{"compound": "HfO2 (hafnium oxide)", "space_group": "#29", "system": "Ti_Hf center, charge -2, spin 1, about C1 symmetry, nucleus: Ti with 7 O at 2.15 to 2.40 Å, part of the defect and with the most spin", "method": "r2SCAN on HSE06 geometries", "remark": "the electron may be partly the host's own", "net spin on the atom (in its Voronoi cell) [electrons]": 1.576}
{"compound": "amorphous indium gallium oxide with an atomic In:Ga ratio of 1:5", "system": "O atom (bonded to 3 Ga; 2.72 Å from the defect) at an O vacancy (charge 0; the missing O was bonded to 4 Ga; nearest metals Ga at 1.9 Å, Ga at 1.9 Å, Ga at 2.4 Å, Ga at 2.8 Å and Ga at 3.1 Å)", "method": "DFT-r2SCAN", "remark": "such values missed their lab check; a learned potential made the glass; includes a lasting rearrangement of the glass", "quadrupole coupling C_Q of ¹⁷O [MHz]": 6.92, "field-gradient asymmetry η": 0.26}
{"compound": "isolated slab with 5 metal-atom layers built from bulk P42/nmc Hf0.5Zr0.5O2 in the (101) orientation", "system": "indexed on a 3.6 × 3.6 × 5.2 Å cell, Hf and Zr in alternate planes, with 4 × (O added as a peroxide) on each face per 45 Å² cell", "method": "r2SCAN on r2SCAN+rVV10 geometries", "remark": "not checked against measurements; the bare film is only metastable; it may have no barrier to the lower form; only metastable", "energy change from the bare film (per O added as a peroxide, taking up O2, negative if favorable) [eV]": 0.542}
{"compound": "vacancy-compensated Mg-doped Hf0.75Zr0.25O2 (monoclinic, P21/c) with 3.12% Mg on cation sites and 1.56% vacancies on O sites", "system": "stress-free, one quasi-random Hf23Zr8MgO63 cell", "method": "r2SCAN+rVV10", "effective coordination number of O": 3.4, "mean bond length of O [Å]": 2.127}
{"compound": "oxidation of the Si-H linkage of cluster SiH(NH2)2-H (H-rich nitride/polysilazane model) by H2O2 in H2O", "system": "3 further explicit waters, etchant at 1 mol/L, multistep oxidation", "method": "ωB97M-V/SMD//B3LYP-D4", "remark": "this method missed its lab check", "electronic energy of the third intermediate relative to the separated reactants (adduct) [kJ/mol]": -54.0, "electronic energy of the fourth transition state relative to the separated reactants (3 H transfers) [kJ/mol]": -32.0, "electronic energy of the fourth intermediate relative to the separated reactants (adduct) [kJ/mol]": -107.4, "electronic energy of the product complex relative to the separated reactants [kJ/mol]": -533.6}
{"compound": "amorphous indium zinc oxide with an atomic In:Zn ratio of 2:1", "system": "O atom (bonded to 2 In and 2 Zn; 2.51 Å from the defect) at interstitial H (charge -1; as a hydroxyl; nearest metals Zn at 2.5 Å, Zn at 2.6 Å, Zn at 2.6 Å, In at 2.7 Å and In at 2.8 Å)", "method": "DFT-r2SCAN", "remark": "not checked against measurements; a learned potential made the glass; it may ionize in a larger cell; metals trap two of the electrons, and in HSE06 such forms are almost never as stable as charge +1; without the cell's charged background, about 0.2 eV higher per unit of positive charge; with the core hole its sign may differ", "initial-state O 1s binding-energy shift (relative to its element's mean in the defect-free film) [eV]": 0.15, "initial-state O 1s binding-energy shift (relative to the same atom without the defect) [eV]": -0.12}
{"compound": "GaN(10-10) with one NH2 adsorbed at each top-layer Ga site and one H at each top-layer N site", "system": "O atom (bonded to N and Ga of the surface; accepting an H bond from N) of reacted atomic O (turned into H2NO (with NH2 from the slab, on Ga)), coverage 1.01 per nm²", "method": "HSE06 ΔSCF on r2SCAN+rVV10 geometries", "remark": "its lab check passed, but had no case like this; other products may be lower", "core-level O 1s binding energy (from the vacuum level of the adsorbate-free surface, calibrated to one measured line) [eV]": 535.74}
{"compound": "TiB2 (titanium diboride)", "space_group": "#191", "system": "interstitial Fe (Fe_i) diffusion", "method": "RPBE on r2SCAN geometries", "remark": "not checked against measurements", "migration barrier (within the (001) plane) [eV]": 0.21, "migration barrier (in all three dimensions) [eV]": 1.95}
{"compound": "the reaction SiClN(CH3)2* → SiN(CH3)2* + Cl* on Co/Si-terminated CoSi2(110)", "method": "r2SCAN+rVV10//rev-vdW-DF2", "remark": "the same calculation in rev-vdW-DF2 missed its lab check", "activation barrier from the adsorbed reactant [eV]": 0.51}
{"compound": "BN", "space_group": "F-43m", "system": "K on B's site", "method": "DD-RSH-CAM", "remark": "not converged with the cell's size", "zero phonon line (electron capture at charge -1) [eV]": 2.89, "relaxation energy (electron capture at charge -1) [eV]": 0.89, "mean phonon energy (electron capture at charge -1) [meV]": 111, "lower bound on the Huang Rhys factor (electron capture at charge -1)": 8.1, "classical barrier to nonradiative capture (electron capture at charge -1) [eV]": 1.11, "emission peak if radiative (electron capture at charge -1) [eV]": 2.00}
{"compound": "H3PO4-assisted hydrolysis of the Si–N bond in the silicon oxynitride cluster model Si(OSiH3)(NH2)2-NHSiH3 in aqueous solution", "system": "3 further explicit waters, etchant at 1 mol/L, associative path", "method": "ωB97M-V/SMD//B3LYP-D4", "remark": "this method missed its lab check; no saddle was found, so a constrained structure stands in for it", "electronic energy of the first transition state relative to the separated reactants (Si-O forms) [kJ/mol]": -68.7}
{"compound": "hydroxylated (101) face of α-cristobalite SiO2 with 4.9 OH nm⁻² present as single silanols", "system": "band of the symmetric C-H stretch of CH3 bonded to C (one mode per cell) at the reacting site after the step O-SiMe3* + ZnEt2 → O-ZnEt* + SiMe3Et (earlier: SiMe3(NMe2) binds at O-H and loses NMe2 as HNMe2), 1.6 nm² cell", "method": "rev-vdW-DF2", "remark": "not checked against measurements; the product may have lower forms", "infrared intensity (per cell, field normal to the surface) [km/mol]": 0.4}
{"compound": "antipolar orthorhombic (Pbca) HfO2 with Sr on 3.12% of the cation sites and Mo on 3.12% of the cation sites", "system": "stress-free, one quasi-random Hf30SrMoO64 cell", "method": "DFT-PBEsol", "remark": "not checked against measurements", "shortest edge of the pseudocubic cell [Å]": 5.004, "middle edge of the pseudocubic cell [Å]": 5.061, "longest edge of the pseudocubic cell [Å]": 5.225}
{"compound": "polar orthorhombic ZrO2 with Ce substituting for 12.5% of the cations", "system": "(111) film at 0% biaxial strain, one quasi-random Zr28Ce4O64 cell, uniform polarization reversal with the polar and spacer layers swapping roles", "method": "r2SCAN+rVV10", "remark": "this method missed its lab check; real films switch at far lower fields", "intrinsic coercive field from the path's steepest slope (forward) [MV/cm]": 7.0, "intrinsic coercive field from the path's steepest slope (backward) [MV/cm]": 6.1}
{"compound": "carbon substituting for oxygen together with added hydrogen near the amorphous Al2O3/amorphous InGaZn4O7 interface", "system": "6.6 Å into the amorphous InGaZn4O7 from interface 1", "method": "DFT-HSE06", "remark": "one site in one model; shallow levels aren't counted; the passivant doesn't stay bonded at the defect; includes a wider rearrangement of the stack; its depth differs with its charge", "stable charge with the Fermi level at the VBM of amorphous InGaZn4O7 [e]": 7, "stable charge with the Fermi level at the CBM of amorphous InGaZn4O7 [e]": -1}
{"compound": "aqueous oxidation of the Si-Si bond of SiH(OSiH3)(SiH3)-SiH3 (a cluster model of silicon's native oxide) by H2SO5", "system": "3 further explicit waters, etchant at 1 mol/L, its parts already together, multistep oxidation", "method": "ωB97M-V/C-PCM//B3LYP-D4", "remark": "this method missed its lab check", "Gibbs energy of the reactant complex relative to the separated reactants (25 °C) [kJ/mol]": 32.7, "Gibbs energy of the first transition state relative to the separated reactants (Si-O forms and H transfer, 25 °C) [kJ/mol]": 98.8, "Gibbs energy of the intermediate relative to the separated reactants (adduct, 25 °C) [kJ/mol]": 86.4, "Gibbs energy of the second transition state relative to the separated reactants (Si-O forms, Si-Si breaks, O-O breaks and H transfer, 25 °C) [kJ/mol]": 108.8, "Gibbs energy of the product complex relative to the separated reactants (25 °C) [kJ/mol]": -505.0}
{"compound": "SiH2I/HfSi(210) (Si termination, lattice parameters b < c < a)", "method": "rev-vdW-DF2", "remark": "this method missed its lab check; some starts fell apart, so it may be short-lived", "formation energy (against SiH4(g), HI(g) and H2(g)) [eV]": -2.33}
{"compound": "the reaction N2O* → N2* + O* on Ir(111) precovered with 9.7 O per nm²", "system": "1.03 nm² cell", "method": "RPBE//rev-vdW-DF2", "remark": "the layer rearranges into a higher form than its reference, and a lower one may exist; the search may have missed a lower arrangement of the layer; the reactant is unbound in this method, so this means little", "activation barrier from the adsorbed reactant [eV]": 1.38}
{"compound": "rutile TiO2", "space_group": "P42/mnm", "system": "Mn on Ti's site, charge +1, spin 2, about C1 symmetry, nucleus: O with 1 Mn at 1.86 Å and 2 Ti at 1.95 to 1.96 Å, 1.86 Å from the atom with the most spin", "method": "DFT-HSE06", "remark": "a lower, rearranged state exists", "isotropic ¹⁷O hyperfine coupling a [MHz]": 3.29, "axial ¹⁷O hyperfine coupling b (A∥ = a + 2b) [MHz]": 2.27, "quadrupole coupling eQVzz/h of ¹⁷O [MHz]": -4.51, "field-gradient asymmetry η": 0.50, "net spin on the atom (in its Voronoi cell) [electrons]": 0.000, "net s spin on the atom (in its PAW sphere) [electrons]": -0.002}
{"compound": "gaseous AlF(NH2)2", "system": "name: diamidofluoroaluminium", "method": "binary-encounter-Bethe (BEB) theory on G0W0 levels//ωB97X-D3(BJ)", "remark": "not checked against measurements", "total electron-impact ionization cross section at 70 eV [Å²]": 9.08, "total electron-impact ionization cross section at 100 eV [Å²]": 9.06, "total electron-impact ionization cross section at 200 eV [Å²]": 7.47, "total electron-impact ionization cross section at 500 eV [Å²]": 4.53, "total electron-impact ionization cross section at 1000 eV [Å²]": 2.78}
{"compound": "C interstitial near the SiO2/4H-SiC(1-100) interface", "system": "5.1 Å into the amorphous SiO2 from interface 2, bonded to 1 O + 1 Si at charge +2, bonded to 1 O + 2 Si at charge -2", "method": "DFT-r2SCAN", "remark": "one site in one model; includes a wider rearrangement of the stack; the defect moves or rebonds away from this site; not converged with the cell's size; the same calculation in HSE06 missed its lab check", "effective correlation energy U (charge +1) [eV]": 0.00}
{"compound": "interstitial O near the interface of non-crystalline Al2O3 on β-Ga2O3(-201)", "system": "4.2 Å into the β-Ga2O3 from interface 1, bonded to 2 O at charge +2, bonded to 3 Ga at charge -2", "method": "DFT-HSE06", "remark": "one site in one model; a metastable level; this method missed its lab check; includes rebonding", "vertical level above valence band of β-Ga2O3 (charge -1 to 0) [eV]": 0.75, "relaxation energy after the vertical transition (charge -1 to 0) [eV]": 2.75, "mass-weighted displacement ΔQ between the charge states (0/-1) [amu^½ Å]": 6.2}
{"compound": "interphase-boundary diffusion of C along coincidence-matched Rh(111)/Ta-terminated WC-prototype TaN(0001)", "system": "matched at 16:13 surface cells, rotated by 13.9°, TaN strained by 1.5% and 1.5%", "method": "DFT-r2SCAN", "remark": "this method missed its lab check; an idealized interface; metastable, as the host can rebuild around the defect", "segregation energy from its most stable site in bulk Rh (negative if bound) [eV]": -0.78}
{"compound": "Si(111), with one OH on each top Si atom", "system": "ordered monolayer of the aminosilane C16H37NSi (O-H* + R-SiMe2(NMe2) → O-SiMe2R* + HNMe2, R = dodecyl)", "method": "BEEF-vdW on rev-vdW-DF2 geometries", "remark": "not checked against measurements; a small difference, which magnifies errors", "reaction energy per added molecule (on going from 2.23 to 2.61 per nm², negative if favourable) [eV]": -1.5}